First-principles data

[DFT (r2SCAN)] Mn3C (space group #63): reflectance (450 nm) = 53 %, reflectance (550 nm) = 51 %, reflectance (633 nm) = 52 %, reflectance (650 nm) = 51 %
[r2SCAN+rVV10] C8H4Cl2S8 (space group C2/m): reflectance (450 nm) = 15 %, reflectance (550 nm) = 11 %, reflectance (633 nm) = 9 %, reflectance (650 nm) = 9 %
[DFT (r2SCAN)] Ti2Fe3Si (space group #194): reflectance (450 nm) = 54 %, reflectance (550 nm) = 59 %, reflectance (633 nm) = 58 %, reflectance (650 nm) = 58 %
[DFT (r2SCAN)] Ba2Au3Ga4Sb (space group #115): reflectance (450 nm) = 54 %, reflectance (550 nm) = 57 %, reflectance (633 nm) = 55 %, reflectance (650 nm) = 55 %
[DFT (r2SCAN)] ScPd2Ag (space group #123): reflectance (450 nm) = 62 %, reflectance (550 nm) = 60 %, reflectance (633 nm) = 58 %, reflectance (650 nm) = 58 %
[DFT (r2SCAN)] SrLa2YCo (space group P4/mmm): reflectance (450 nm) = 57 %, reflectance (550 nm) = 56 %, reflectance (633 nm) = 49 %, reflectance (650 nm) = 49 %
[DFT (r2SCAN)] Mg2InSn3 (space group Cmmm): reflectance (450 nm) = 79 %, reflectance (550 nm) = 78 %, reflectance (633 nm) = 83 %, reflectance (650 nm) = 83 %
[DFT (r2SCAN)] Ti6CoNi2 (space group #38): reflectance (450 nm) = 55 %, reflectance (550 nm) = 52 %, reflectance (633 nm) = 52 %, reflectance (650 nm) = 51 %
[DFT (r2SCAN)] Ca3Ag2Ge4 (space group C2/m): reflectance (450 nm) = 49 %, reflectance (550 nm) = 37 %, reflectance (633 nm) = 42 %, reflectance (650 nm) = 43 %
[DFT (r2SCAN)] Y4InSnN2 (space group #187): reflectance (450 nm) = 45 %, reflectance (550 nm) = 51 %, reflectance (633 nm) = 52 %, reflectance (650 nm) = 53 %
[DFT (r2SCAN)] ScPd8Sn2 (space group #71): reflectance (450 nm) = 56 %, reflectance (550 nm) = 54 %, reflectance (633 nm) = 58 %, reflectance (650 nm) = 59 %
[DFT (r2SCAN)] V2Rh3Ir3 (space group #38): reflectance (450 nm) = 71 %, reflectance (550 nm) = 70 %, reflectance (633 nm) = 68 %, reflectance (650 nm) = 68 %
[DFT (r2SCAN)] In7Ga (space group Fm-3m): reflectance (450 nm) = 90 %, reflectance (550 nm) = 89 %, reflectance (633 nm) = 90 %, reflectance (650 nm) = 90 %
[DFT (r2SCAN)] ScHf2Pd4Ge4 (space group #71): reflectance (450 nm) = 51 %, reflectance (550 nm) = 48 %, reflectance (633 nm) = 50 %, reflectance (650 nm) = 50 %
[DFT (r2SCAN)] In2Ga4Al (space group #65): reflectance (450 nm) = 92 %, reflectance (550 nm) = 92 %, reflectance (633 nm) = 93 %, reflectance (650 nm) = 93 %
[DFT (r2SCAN)] NbP (space group #187): reflectance (450 nm) = 45 %, reflectance (550 nm) = 49 %, reflectance (633 nm) = 51 %, reflectance (650 nm) = 52 %